Relaxed structures from a DFT study of interstitial Zn near the interface of amorphous HfO2 on amorphous InGaZn4O7

They can include metastable forms and reference structures, such as a clean host or a free molecule. Learned potentials proposed many of the starting structures, and made any amorphous part.

A periodic cell (Ga11Hf40In11O157Zn45, charge +1, net moment 1 μB), relaxed in r2SCAN:
264
Lattice="11 0 0 0 11 0 0 0 26.5684" pbc="T T T"
O 4.419 8.611 0.066
O 2.96 6.47 0.627
O 10.962 7.105 0.563
In 1.493 2.517 0.846
O 6.817 8.968 0.863
O 9.738 9.485 0.886
Zn 0.165 10.792 1.041
Zn 7.326 7.102 1.084
O 6.187 5.534 1.314
Zn 2.839 8.392 1.279
Zn 5.871 1.807 1.442
O 1.309 4.484 1.472
O 1.856 9.965 1.523
In 8.013 10.532 1.538
O 5.154 10.987 1.487
Zn 4.403 5.949 1.881
O 10.856 1.576 2.008
Zn 3.322 0.071 2.165
Zn 10.21 7.945 2.174
O 7.763 1.447 2.288
Zn 5.571 9.214 2.406
O 2.61 1.871 2.518
O 5.356 3.248 2.624
O 8.861 4.097 2.574
Ga 9.282 2.337 2.726
Zn 6.887 4.351 2.703
O 4.309 7.838 2.699
O 8.453 7.217 2.807
Zn 1.514 5.188 3.208
O 7.067 9.955 3.535
O 3.47 5.484 3.623
Zn 0.952 1.891 3.721
O 0.131 6.489 3.671
In 3.725 3.192 3.82
O 10.252 9.154 3.934
In 9.108 5.598 3.996
O 3.99 10.535 4.002
Ga 3.741 7.212 4.322
Zn 8.229 8.613 4.3
Zn 5.8 0.197 4.387
O 9.93 1.923 4.485
O 1.703 3.581 4.484
O 7.126 4.891 4.64
O 2.208 8.322 4.628
Zn 10.137 10.959 4.715
Ga 0.405 7.935 4.799
O 1.244 0.348 5.087
O 5.039 1.996 5.073
Ga 2.694 10.077 5.151
Zn 6.368 3.324 5.468
O 4.913 7.429 5.749
Zn 0.932 4.701 5.934
O 9.915 5.048 5.876
O 7.806 7.557 5.908
Zn 9.513 3.09 6.088
Zn 6.386 6.036 6.098
O 8.975 10.529 6.181
O 6.12 10.774 6.361
O 10.872 7.912 6.554
Zn 6.388 8.823 6.622
Ga 1.196 1.38 6.665
O 2.139 6.045 6.691
Zn 4.679 1.147 6.797
O 7.748 2.478 6.763
O 0.369 2.995 6.945
O 5.289 4.469 6.86
O 3.141 9.616 6.894
Ga 7.714 0.585 6.979
Zn 3.556 7.744 7.126
In 9.23 6.652 7.317
O 2.854 1.21 7.441
Zn 10.153 9.605 7.433
Zn 3.599 5.032 7.543
O 0.295 0.196 7.783
O 7.553 5.514 7.991
Zn 1.156 7.194 8.026
O 5.24 1.972 8.503
In 6.557 3.626 8.454
O 6.361 8.341 8.486
Ga 2.522 10.403 8.512
Zn 0.611 3.929 8.729
O 10.79 5.761 8.685
O 7.686 0.276 8.777
O 3.76 6.851 8.82
O 9.391 8.408 8.803
O 2.568 4.121 9.011
O 1.433 8.903 8.954
Zn 3.312 2.298 9.213
Ga 0.214 0.967 9.475
Zn 5.726 0.48 9.623
O 4.124 10.243 9.631
In 6.685 6.472 9.658
O 10.649 2.644 9.805
Zn 4.637 8.386 9.767
O 2.002 0.734 9.87
In 7.733 9.36 9.898
O 5.364 4.859 10.089
O 7.372 3.123 10.439
In 10.926 9.012 10.446
O 10.046 10.944 10.403
Zn 8.252 1.363 10.456
In 3.357 5.516 10.501
Ga 10.276 5.971 10.468
O 8.441 6.129 10.861
O 6.234 8.05 10.995
O 6.896 0.011 11.129
O 4.039 2.12 11.056
O 0.544 7.124 11.09
Zn 5.584 3.308 11.411
In 3.314 0.014 11.564
Zn 8.434 4.282 11.642
O 3.752 7.285 11.643
O 9.002 8.898 11.58
O 10.456 4.581 11.689
Zn 10.744 2.651 11.786
O 1.527 9.86 11.967
O 2.392 4.704 12.191
Zn 2.055 8.013 12.155
O 9.076 1.633 12.335
Zn 9.41 10.686 12.317
Zn 2.732 2.702 12.422
Zn 8.271 7.398 12.557
O 4.729 9.805 12.632
Ga 5.173 8.004 12.654
O 1.008 1.866 12.975
Zn 6.404 10.808 12.986
Zn 0.586 5.479 13.061
O 5.138 3.989 13.213
O 6.536 6.991 13.443
O 3.697 0.975 13.477
O 8.193 4.12 13.562
Zn 1.045 10.883 13.727
O 6.552 1.629 13.832
Zn 3.486 4.985 13.819
O 1.442 7.142 13.754
Ga 8.281 2.296 13.922
O 9.558 6.669 13.869
O 10.215 9.982 13.921
Zn 6.488 5.069 13.992
Zn 10.754 8.12 14.319
O 7.178 9.564 14.289
O 2.92 3.169 14.454
O 10.937 4.29 14.613
O 4.511 8.145 14.645
Zn 4.074 10.278 14.605
Hf 4.8 2.22 14.716
O 2.205 9.728 14.899
Hf 1.084 2.681 15.01
O 9.358 1.541 15.212
Hf 9.282 5.258 15.332
Hf 2.579 7.713 15.423
Hf 8.751 10.297 15.407
O 3.069 5.75 15.522
Hf 6.525 7.823 15.541
O 0.976 0.835 15.608
O 7.269 5.877 15.627
O 4.754 0.666 16.033
O 5.072 3.764 16.069
O 0.642 7.926 16.138
O 8.473 8.32 16.13
O 8.195 3.74 16.219
O 7.532 0.467 16.53
O 10.249 9.975 16.668
O 1.795 3.3 16.827
Hf 1.318 10.263 16.881
O 5.39 6.574 17.015
O 5.855 9.103 16.984
O 9.818 5.998 17.117
Hf 8.736 2.06 17.242
Hf 3.361 4.606 17.193
O 2.908 8.758 17.189
Hf 6.604 4.708 17.382
Hf 10.127 7.993 17.49
Hf 5.85 0.061 17.669
O 1.956 0.68 18.093
O 10.242 3.494 18.075
Hf 4.475 7.915 18.193
O 10.172 1.011 18.299
O 7.248 2.872 18.341
O 2.981 6.227 18.359
Hf 0.905 2.282 18.521
O 4.899 4.272 18.527
O 7.692 5.819 18.747
O 0.379 9.339 18.655
O 8.763 8.65 18.919
O 7.512 0.295 18.992
O 4.749 9.865 18.978
O 5.095 1.481 19.208
O 2.329 3.795 19.207
Hf 9.581 5.1 19.184
O 0.25 6.777 19.283
Hf 9.361 10.59 19.568
O 5.626 7.389 19.83
Hf 4.196 3.217 20.103
Hf 1.832 5.661 20.098
Hf 7.218 1.984 20.32
Hf 7.662 7.645 20.27
O 8.652 3.629 20.393
Hf 1.091 8.785 20.405
O 0.635 1.989 20.524
O 2.738 7.551 20.65
O 2.406 10.312 20.588
Hf 4.368 10.963 20.565
O 8.99 1.11 20.846
O 10.949 4.65 20.751
O 8.984 6.381 20.942
O 5.904 3.406 21.116
O 10.879 10.339 21.053
O 3.346 1.663 21.196
O 3.563 4.971 21.209
O 8.35 9.502 21.283
O 6.176 0.506 21.428
Hf 10.014 2.731 21.575
Hf 4.695 7.353 21.669
Hf 1.589 0.729 21.853
O 4.734 9.419 21.877
O 6.727 7.942 22.14
O 10.96 7.962 22.065
O 1.402 5.912 22.327
Hf 10.214 5.877 22.473
O 7.858 2.519 22.669
O 5.734 5.867 22.664
Hf 6.634 9.995 22.67
O 1.705 3.196 22.925
Hf 9.906 9.858 22.852
O 10.837 1.125 22.962
Hf 6.538 4.053 22.975
O 1.61 9.705 23.01
Hf 2.925 4.62 23.139
O 10.296 3.924 23.219
O 8.274 5.465 23.44
O 3.576 7.319 23.366
Hf 1.541 7.686 23.466
O 4.616 3.462 23.63
O 8.291 10.865 23.551
O 2.382 0.974 23.787
O 8.852 8.243 23.78
Hf 7.125 7.061 24.089
O 5.72 0.605 24.244
Hf 0.52 2.454 24.498
O 10.965 6.702 24.494
O 6.088 8.887 24.471
Hf 7.765 1.492 24.628
O 2.459 5.672 24.834
O 10.769 9.677 24.757
Hf 4.064 1.871 24.859
Zn 9.129 4.132 24.912
O 7.175 3.555 24.971
Hf 1.837 10.42 24.996
O 9.542 2.083 25.125
O 5.619 6.103 25.264
O 2.129 8.397 25.303
Hf 3.931 7.14 25.431
O 2.385 2.925 25.566
Hf 9.857 8.084 25.642
O 3.658 0.014 25.768
O 10.975 4.099 25.752
O 8.204 6.973 25.912
Hf 5.574 10.191 26.008
O 0.83 0.879 26.054
O 7.295 0.382 26.292
Zn 5.918 4.383 26.256
O 5.077 2.615 26.406
Hf 1.089 5.635 26.383

A periodic cell (Ga11Hf40In11O157Zn45, charge +2), relaxed in r2SCAN:
264
Lattice="11 0 0 0 11 0 0 0 26.5684" pbc="T T T"
O 4.418 8.633 0.061
O 2.959 6.499 0.605
O 10.972 7.134 0.581
In 1.495 2.539 0.831
O 6.825 9.006 0.843
O 9.741 9.517 0.903
Zn 0.173 10.815 1.046
Zn 7.343 7.13 1.094
Zn 2.812 8.419 1.228
O 6.196 5.555 1.317
Zn 5.905 1.818 1.394
O 5.159 0.008 1.511
O 1.344 4.504 1.455
In 8.019 10.564 1.54
O 1.839 9.972 1.588
Zn 4.406 5.983 1.838
O 10.864 1.611 2.023
Zn 3.327 0.072 2.162
Zn 10.187 7.957 2.192
O 7.791 1.473 2.323
Zn 5.592 9.225 2.391
O 2.616 1.875 2.496
O 5.388 3.243 2.598
O 8.884 4.139 2.718
Zn 6.914 4.359 2.689
O 4.315 7.864 2.677
Ga 9.303 2.376 2.772
O 8.433 7.281 2.792
Zn 1.463 5.203 3.194
O 7.062 9.987 3.546
O 3.454 5.505 3.591
Zn 0.98 1.866 3.717
In 3.721 3.244 3.733
O 0.108 6.479 3.734
O 10.291 9.151 3.957
O 4.001 10.524 4.011
In 8.986 5.728 4.132
Zn 5.787 0.265 4.326
Ga 3.772 7.217 4.279
Zn 8.203 8.692 4.397
O 9.968 1.878 4.521
O 1.714 3.577 4.453
O 7.017 4.889 4.634
O 2.243 8.285 4.74
Zn 10.14 10.934 4.72
Ga 0.412 7.926 4.831
O 4.979 2.051 5.038
O 1.276 0.299 5.105
Ga 2.74 10.062 5.185
Zn 6.336 3.335 5.458
O 8.088 7.237 5.679
O 4.904 7.421 5.758
Zn 0.909 4.668 5.892
O 9.926 4.969 5.904
Zn 9.515 3.05 6.094
Zn 6.424 6.091 6.114
O 8.89 10.422 6.113
O 6.035 10.881 6.333
O 10.928 7.894 6.6
Ga 1.159 1.337 6.666
O 7.73 2.441 6.745
O 2.112 5.971 6.723
Zn 4.641 1.276 6.771
Zn 5.641 9.057 6.788
Ga 7.694 0.534 6.947
O 0.413 2.981 6.944
O 5.284 4.482 6.888
O 3.373 9.541 6.906
Zn 3.341 7.569 7.014
In 9.279 6.599 7.317
O 2.825 1.092 7.425
Zn 10.124 9.573 7.408
Zn 3.586 4.959 7.573
O 0.095 0.27 7.73
O 7.559 5.506 7.992
Zn 1.142 7.162 8.153
In 6.551 3.623 8.442
O 6.286 8.313 8.417
O 5.197 1.992 8.51
Ga 2.617 10.382 8.508
O 7.647 0.25 8.748
Zn 0.602 3.9 8.723
O 10.786 5.725 8.696
O 3.584 6.866 8.828
O 9.357 8.381 8.785
O 1.391 8.996 8.86
O 2.557 4.079 9.029
Zn 3.28 2.266 9.249
Ga 0.196 0.957 9.446
Zn 5.725 0.512 9.642
In 6.706 6.467 9.646
O 4.152 10.226 9.647
O 1.991 0.72 9.838
O 10.64 2.634 9.811
Zn 4.588 8.329 9.772
In 7.71 9.351 9.865
O 5.353 4.874 10.063
Zn 8.266 1.349 10.45
O 7.366 3.111 10.41
In 10.925 9.041 10.426
O 10.023 10.954 10.394
In 3.339 5.507 10.506
Ga 10.289 5.97 10.484
O 8.453 6.112 10.851
O 0.612 7.139 10.943
O 6.243 8.046 10.948
O 6.909 0.007 11.121
O 4.052 2.093 11.063
Zn 5.584 3.313 11.401
O 9.008 8.887 11.549
In 3.309 0 11.577
Zn 8.444 4.264 11.628
O 3.767 7.298 11.611
O 10.476 4.58 11.69
Zn 10.746 2.637 11.79
O 1.52 9.845 11.931
Zn 2.051 7.999 12.136
O 2.399 4.689 12.186
O 9.071 1.629 12.333
Zn 9.388 10.672 12.32
Zn 2.74 2.683 12.433
Zn 8.283 7.402 12.551
O 4.748 9.803 12.609
Ga 5.181 8.005 12.65
O 1.014 1.843 12.964
Zn 6.412 10.814 12.989
Zn 0.591 5.442 13.096
O 5.136 3.991 13.191
O 6.549 6.993 13.413
O 3.699 0.957 13.477
O 8.184 4.11 13.535
O 1.438 7.124 13.716
Zn 1.032 10.871 13.724
O 6.551 1.63 13.829
Zn 3.492 4.968 13.823
O 9.573 6.653 13.839
Ga 8.283 2.291 13.932
O 10.214 9.966 13.912
Zn 6.485 5.07 13.973
Zn 10.753 8.105 14.328
O 7.199 9.567 14.279
O 2.918 3.154 14.443
O 10.926 4.262 14.605
O 4.522 8.141 14.619
Zn 4.074 10.267 14.606
Hf 4.801 2.214 14.722
O 2.199 9.708 14.862
Hf 1.082 2.661 15.015
O 9.374 1.534 15.209
Hf 9.269 5.247 15.312
Hf 2.58 7.705 15.402
Hf 8.771 10.28 15.426
O 3.061 5.742 15.51
Hf 6.536 7.828 15.538
O 0.988 0.814 15.602
O 7.261 5.875 15.603
O 4.754 0.659 16.027
O 5.061 3.764 16.056
O 0.652 7.884 16.121
O 8.483 8.309 16.126
O 8.18 3.725 16.185
O 7.545 0.456 16.535
O 10.28 9.945 16.679
O 1.792 3.292 16.817
Hf 1.341 10.249 16.886
O 5.389 6.582 17.001
O 5.867 9.105 16.984
O 9.796 5.981 17.083
O 2.935 8.764 17.145
Hf 8.737 2.064 17.237
Hf 3.348 4.615 17.196
Hf 6.601 4.714 17.37
Hf 10.163 7.958 17.508
Hf 5.851 0.064 17.67
O 1.951 0.678 18.096
O 10.232 3.485 18.064
Hf 4.48 7.921 18.184
O 10.166 0.999 18.297
O 7.25 2.884 18.329
O 2.975 6.246 18.354
Hf 0.896 2.281 18.519
O 4.895 4.288 18.512
O 0.469 9.272 18.648
O 7.689 5.829 18.726
O 8.794 8.657 18.922
O 7.494 0.303 19.001
O 4.732 9.882 18.972
O 5.099 1.502 19.203
O 2.318 3.815 19.191
Hf 9.574 5.103 19.169
O 0.192 6.695 19.208
Hf 9.335 10.607 19.582
O 5.624 7.404 19.826
Hf 4.191 3.246 20.098
Hf 1.806 5.675 20.088
Hf 7.207 2.009 20.316
Hf 7.662 7.663 20.264
O 8.639 3.642 20.394
Hf 1.122 8.854 20.446
O 0.616 2.014 20.518
O 2.414 10.367 20.615
Hf 4.378 10.996 20.562
O 2.718 7.561 20.653
O 10.929 4.66 20.766
O 8.973 1.133 20.851
O 8.967 6.389 20.935
O 10.864 10.374 21.046
O 5.899 3.435 21.11
O 3.35 1.701 21.186
O 3.534 4.968 21.213
O 8.341 9.522 21.283
O 6.173 0.537 21.439
Hf 9.996 2.755 21.581
Hf 4.693 7.375 21.669
Hf 1.588 0.795 21.862
O 4.745 9.44 21.86
O 6.729 7.954 22.139
O 10.954 7.965 22.056
O 1.389 5.915 22.33
Hf 10.196 5.895 22.466
O 7.849 2.546 22.679
O 5.713 5.889 22.669
Hf 6.639 10.009 22.663
O 1.67 3.162 22.892
Hf 9.917 9.881 22.864
O 10.828 1.137 22.978
Hf 6.519 4.077 22.975
O 1.556 9.715 22.997
Hf 2.885 4.597 23.131
O 10.282 3.943 23.235
O 8.263 5.488 23.438
O 3.572 7.386 23.362
Hf 1.532 7.688 23.467
O 4.596 3.475 23.62
O 8.289 10.882 23.561
O 2.418 0.966 23.773
O 8.858 8.266 23.787
Hf 7.128 7.086 24.093
O 5.712 0.629 24.257
Hf 0.482 2.483 24.507
O 10.963 6.723 24.511
O 6.086 8.914 24.469
Hf 7.754 1.518 24.622
O 2.454 5.706 24.807
O 10.758 9.712 24.779
Hf 4.06 1.885 24.859
Zn 9.107 4.167 24.92
O 7.159 3.579 24.973
Hf 1.827 10.441 24.98
O 9.525 2.107 25.146
O 5.621 6.129 25.268
O 2.121 8.427 25.305
Hf 3.937 7.169 25.407
O 2.36 2.958 25.529
Hf 9.858 8.109 25.657
O 3.643 0.037 25.794
O 10.954 4.13 25.764
O 8.207 6.993 25.916
Hf 5.568 10.215 26.008
O 0.832 0.9 26.06
O 7.261 0.454 26.325
Zn 5.907 4.41 26.257
O 5.046 2.654 26.408
Hf 1.087 5.665 26.368

A periodic cell (Ga11Hf40In11O157Zn45, charge +2), relaxed in r2SCAN:
264
Lattice="11 0 0 0 11 0 0 0 26.5684" pbc="T T T"
O 4.379 8.656 0.077
O 10.919 7.148 0.529
O 2.916 6.529 0.615
In 1.424 2.57 0.825
O 9.693 9.538 0.83
O 6.773 9.031 0.862
Zn 0.14 10.819 1.041
Zn 7.268 7.154 1.067
O 6.132 5.582 1.309
Zn 2.789 8.444 1.273
Zn 5.882 1.849 1.397
O 5.128 0.041 1.484
O 1.29 4.535 1.468
In 7.986 10.581 1.531
O 1.804 9.998 1.614
Zn 4.359 6.04 1.87
O 10.816 1.629 2.01
Zn 3.296 0.136 2.107
Zn 10.063 7.949 2.09
O 7.763 1.494 2.304
Zn 5.528 9.261 2.409
O 2.574 1.921 2.483
O 5.366 3.269 2.601
Ga 9.26 2.425 2.741
O 8.85 4.187 2.674
Zn 6.875 4.415 2.692
O 4.246 7.902 2.728
O 8.355 7.291 2.779
Zn 1.437 5.25 3.206
O 7.019 10.026 3.55
O 3.418 5.535 3.611
O 0.048 6.56 3.616
Zn 0.935 1.925 3.704
In 3.692 3.277 3.725
O 10.17 9.287 3.813
O 3.987 10.61 3.971
In 8.992 5.746 4.121
Zn 5.773 0.311 4.353
Ga 3.762 7.227 4.369
Zn 8.118 8.684 4.363
O 9.924 1.961 4.497
O 1.688 3.614 4.453
O 7.032 4.93 4.631
Ga 0.297 8.07 4.618
Zn 10.038 0.026 4.661
O 2.17 8.35 4.688
O 1.235 0.366 5.075
O 4.975 2.117 5.053
Ga 2.699 10.146 5.095
Zn 6.304 3.422 5.494
O 8.203 7.254 5.673
O 4.975 7.45 5.708
Zn 0.971 4.691 5.946
O 9.99 5.006 5.886
Zn 9.505 3.1 6.1
Zn 6.477 6.195 6.089
O 8.888 10.515 6.121
O 10.996 8.054 6.439
O 5.965 10.869 6.362
Ga 1.167 1.363 6.658
O 2.155 6.02 6.688
Zn 4.641 1.33 6.774
O 7.721 2.462 6.75
Zn 5.385 9.027 6.753
O 3.199 9.553 6.84
Ga 7.628 0.547 6.949
Zn 2 7.941 6.852
O 0.397 2.985 6.96
O 5.372 4.615 6.954
In 9.449 6.63 7.306
O 2.834 1.157 7.437
Zn 10.105 9.62 7.364
Zn 3.692 5.274 7.588
O 0.227 0.212 7.767
O 7.738 5.505 8.043
In 6.626 3.643 8.441
O 6.287 8.303 8.351
O 5.25 2.021 8.497
Ga 2.591 10.43 8.482
O 7.654 0.236 8.747
Zn 0.709 3.881 8.737
O 10.891 5.718 8.756
O 9.397 8.403 8.75
O 1.45 8.926 8.832
O 2.648 4.117 9.003
O 3.491 6.797 9.113
Zn 1.539 6.914 9.065
Zn 3.335 2.305 9.221
Ga 0.228 0.966 9.464
Zn 4.629 8.338 9.544
Zn 5.717 0.533 9.637
In 6.772 6.449 9.623
O 4.161 10.221 9.565
O 10.707 2.646 9.827
In 7.672 9.328 9.817
O 2.017 0.708 9.863
O 5.481 4.822 10.078
Zn 8.279 1.299 10.446
O 7.426 3.064 10.415
In 10.912 9.042 10.399
O 10.042 10.956 10.394
Ga 10.263 5.905 10.51
In 3.516 5.303 10.659
O 8.457 6.114 10.903
O 0.636 7.112 10.901
O 6.087 7.973 10.888
O 4.105 2.051 11.036
O 6.888 10.962 11.108
Zn 5.678 3.2 11.431
O 8.971 8.864 11.499
In 3.309 10.944 11.54
Zn 8.424 4.24 11.658
O 10.442 4.553 11.737
Zn 10.761 2.615 11.808
O 1.544 9.728 11.873
O 2.289 4.519 12.155
O 3.743 6.843 12.158
Zn 2.111 7.921 12.196
O 9.074 1.603 12.334
Zn 9.344 10.64 12.308
Zn 2.766 2.589 12.442
Zn 8.301 7.404 12.588
Ga 5.172 7.929 12.65
O 4.699 9.71 12.553
O 1.016 1.769 12.965
Zn 6.346 10.776 12.97
O 5.125 3.99 13.145
Zn 0.576 5.389 13.143
O 3.724 0.911 13.444
O 6.57 7 13.434
O 8.158 4.089 13.558
Zn 3.474 5.051 13.701
O 1.369 7.089 13.749
Zn 1.007 10.841 13.711
O 6.527 1.622 13.769
Ga 8.267 2.264 13.923
O 9.563 6.631 13.864
O 10.195 9.941 13.883
Zn 6.459 5.063 13.984
O 7.189 9.573 14.256
O 2.941 3.146 14.431
Zn 10.734 8.094 14.365
O 10.901 4.215 14.626
Zn 4.056 10.244 14.615
Hf 4.8 2.219 14.713
O 4.53 8.198 14.696
O 2.165 9.68 14.829
Hf 1.111 2.648 15.004
O 9.34 1.504 15.208
Hf 9.253 5.226 15.335
Hf 2.568 7.697 15.418
Hf 8.747 10.293 15.406
O 3.074 5.737 15.456
O 0.988 0.81 15.598
O 7.249 5.868 15.615
Hf 6.515 7.825 15.555
O 4.735 0.662 16.018
O 5.085 3.761 16.035
O 8.468 8.316 16.116
O 8.166 3.712 16.2
O 0.651 7.88 16.156
O 7.509 0.457 16.517
O 10.268 9.947 16.637
O 1.791 3.298 16.808
Hf 1.322 10.256 16.888
O 5.368 6.581 17.003
O 5.876 9.104 17.015
O 9.786 5.988 17.097
O 2.917 8.789 17.147
Hf 3.347 4.624 17.152
Hf 8.704 2.048 17.25
Hf 6.588 4.713 17.378
Hf 10.127 7.978 17.5
Hf 5.829 0.07 17.668
O 1.936 0.691 18.089
O 10.211 3.49 18.075
Hf 4.459 7.927 18.187
O 10.158 1 18.278
O 7.232 2.9 18.344
O 2.944 6.247 18.3
Hf 0.883 2.296 18.511
O 4.868 4.286 18.493
O 0.396 9.327 18.645
O 7.67 5.84 18.73
O 8.757 8.675 18.91
O 7.495 0.34 18.976
O 4.714 9.887 18.969
O 5.073 1.508 19.196
O 2.297 3.822 19.187
Hf 9.553 5.112 19.174
O 0.192 6.755 19.232
Hf 9.33 10.615 19.569
O 5.606 7.409 19.82
Hf 4.165 3.25 20.087
Hf 1.797 5.685 20.066
Hf 7.188 2.019 20.326
Hf 7.639 7.678 20.261
O 8.62 3.661 20.399
Hf 1.089 8.837 20.416
O 0.607 2.021 20.51
Hf 4.345 0 20.551
O 2.722 7.579 20.592
O 2.383 10.361 20.573
O 10.921 4.673 20.748
O 8.964 1.143 20.841
O 8.954 6.41 20.931
O 10.854 10.382 21.038
O 5.87 3.446 21.103
O 3.321 1.702 21.182
O 3.527 5.003 21.185
O 8.317 9.537 21.27
O 6.149 0.537 21.422
Hf 9.991 2.765 21.567
Hf 4.663 7.389 21.656
Hf 1.566 0.773 21.841
O 4.7 9.454 21.863
O 10.929 8.003 22.05
O 6.692 7.978 22.13
O 1.372 5.961 22.303
Hf 10.184 5.909 22.46
O 7.813 2.549 22.663
O 5.691 5.903 22.657
Hf 6.589 10.029 22.673
Hf 9.861 9.9 22.828
O 1.671 3.241 22.912
O 10.809 1.161 22.952
Hf 6.501 4.09 22.967
O 1.607 9.737 22.978
Hf 2.893 4.667 23.12
O 10.264 3.958 23.217
O 3.534 7.361 23.347
O 8.237 5.5 23.432
Hf 1.498 7.725 23.462
O 4.577 3.501 23.62
O 8.25 10.898 23.551
O 2.353 1.02 23.772
O 8.808 8.283 23.759
Hf 7.084 7.094 24.076
O 5.679 0.634 24.24
Hf 0.485 2.496 24.483
O 10.922 6.731 24.474
O 6.035 8.918 24.47
Hf 7.728 1.536 24.619
O 10.75 9.701 24.712
O 2.423 5.72 24.821
Hf 4.026 1.916 24.853
Zn 9.093 4.17 24.905
O 7.137 3.596 24.966
Hf 1.802 10.464 24.964
O 9.507 2.119 25.111
O 5.576 6.146 25.257
O 2.098 8.448 25.295
Hf 3.895 7.195 25.417
O 2.342 2.962 25.556
Hf 9.813 8.127 25.609
O 3.611 0.056 25.774
O 10.939 4.129 25.76
O 8.156 7.026 25.9
O 0.794 0.903 26.05
Hf 5.533 10.234 26.006
Zn 5.87 4.431 26.247
O 7.239 0.458 26.307
O 5.035 2.664 26.394
Hf 1.055 5.678 26.37
